LaCu3P2 (lanthanum copper phosphide) (space group P-3m1, trigonal); OFR2 (remark: doubtful: it includes the strain energy of another functional's geometry); formation enthalpy -0.63 eV per atom
Y2RuPt3Si4 (yttrium ruthenium platinum silicide) (space group P-4m2, tetragonal); r²SCAN; density of states N(E) averaged over approximately EF ± 0.2 eV 0.285 states/eV per atom; G_VRH 78.55 GPa; modulus of elasticity (Hill average) 204.9 GPa; single-crystal elastic constant C11 279.6 GPa; single-crystal elastic constant C12 112.3 GPa; single-crystal elastic constant C13 131.7 GPa